At the HSE06+BSE level, a two-dimensional crystal of NbS$_{2}$Br$_{2}$ (C2/m, #12) (1-layer slab) shows a binding energy of the lowest zero-momentum exciton of 1.279 eV and a lowest bright exciton energy of 2.021 eV.